Calculated properties

1. the gas-phase reaction HCOOH → CO2 + H2: ωB97M(2)//PBE0-D3(BJ) (remark: not checked against measurements) enthalpy of reaction at 298 K -16.4 kJ mol⁻¹
2. Co (No. 194), H interstitial at the 1/3⟨11-20⟩(0001) edge dislocation, b = 1/3⟨11-20⟩, ξ ∥ ⟨1-100⟩, gliding on (0001), periodic images of the defect 8.7 Å apart along the line: r2SCAN on RPBE geometries (remark: this method missed its lab check in other metals; this method wrongly puts fcc cobalt below hcp) defect–dislocation binding energy, positive for attraction 0.04 eV
3. Hf0.5Zr0.5O2:Ga (Pca2₁, 6.25% cation-site substitution, 1.56% of O sites vacant for charge balance), (001) film, +2% epitaxial strain, one Hf15Zr15Ga2O63 SQS supercell: r2SCAN+rVV10 effective CN of O 3.2, average bond length of O 2.128 Å
4. Ge dangling bond back-bonded to two Ge and one O near the GeO2/Ge(001) interface, 0.9 Å into the Ge from interface 1, total charge 0, reaction: Ge-H + HF → Ge-F + H2: HSE06 (remark: one path at one site in one model; not checked against measurements) energy barrier from the initial state to the transition state 1.74 eV, energy of the transition state relative to the final state 1.69 eV, total-energy change from initial to final state 0.05 eV
5. amorphous In2O3, O atom (of a hydroxyl; neighbours In at 2.17 Å (which has 6 O), In at 2.37 Å (6 O), In at 2.45 Å (5 O); H at 0.976 Å; 0.98 Å from the defect) at an O vacancy holding two H (charge +2; as one H on metal and a hydroxyl; the missing O was bonded to 4 In; nearest metals In at 2.0 Å, In at 2.3 Å, In at 2.4 Å, In at 3.0 Å and In at 3.7 Å): LAK ΔSCF on r2SCAN geometries (remark: a learned potential made the glass; without the cell's charged background, about 0.2 eV higher per unit of positive charge) O 1s core-level shift (CLS) from the mean O binding energy in the pristine film 1.93 eV
6. pair of neutral Co and Te atoms in vacuum, lowest-energy electronic state found: scalar-relativistic r2SCAN gap from the lowest to the next electron configuration found with the atoms 1.5 Å apart 0.48 eV, gap from the lowest to the next electron configuration found with the atoms 1.6 Å apart 0.76 eV, gap from the lowest to the next electron configuration found with the atoms 2 Å apart 0.74 eV, gap from the lowest to the next electron configuration found with the atoms 2.2 Å apart 0.46 eV
7. MgO (No. 225), selenium-on-oxygen substitution: HSE06 luminescence band width at 300 K for capture of an electron by the defect with charge +1 0.67 eV
8. conversion of adsorbed CH3C(O)CHCHCHCH and adsorbed oxygen into adsorbed CH2C(O)CHCHCHCH and adsorbed OH on Rh(111): rev-vdW-DF2 (remark: the barrier may be too low, as DFT didn't follow the whole path) r(C···H) of the scissile bond in the transition structure 1.59 Å, length of the forming H-O bond in the transition state 1.10 Å, magnitude of the TS imaginary frequency with the slab atoms held fixed 319 cm^-1, q_Bader(ads) at the TS -1.20 e, zero-point energy contribution to the forward activation barrier -0.13 eV
9. a single Cr adatom on Ir(111): r2SCAN+rVV10 (remark: this method missed its lab check on barriers) Ea for hopping along the fast-diffusion direction 0.170 eV
10. gas-phase reaction Cu(OEt) → Cu + OEt: a collision-limit estimate on PBE0-D3(BJ) (remark: not checked against measurements) log10 k∞ (s⁻¹), upper bound, 200 °C -8.3, log10 k∞ (s⁻¹), upper bound, 300 °C -3.9, log10 k∞ (s⁻¹), upper bound, 400 °C -0.9
11. a free-standing (110) film of 8 cation layers cut from polar orthorhombic (Pca21) ZrO2, polar axis c, with 3 × (O replaced by NH) on each face per 37 Å² cell: PBEsol on r2SCAN+rVV10 geometries (remark: not checked against measurements; sensitive to the arrangement of H) magnitude of the vacuum-level step across the film 0.41 eV
12. one Sn atom on a free-standing 1H-MoSe2 sheet with an isolated Mo vacancy: HSE06+rVV10 on r2SCAN+rVV10 geometries (remark: not checked against measurements; a trap on the path costs more to leave; leaving the opening costs more) energy barrier for passing through the monolayer from the landing site 0.27 eV